| compound | case | method | enthalpy relative to the I-43d structure [meV/atom] |
|---|---|---|---|
| γ-Si3N4 | at 20 GPa | PBE | -112.9 |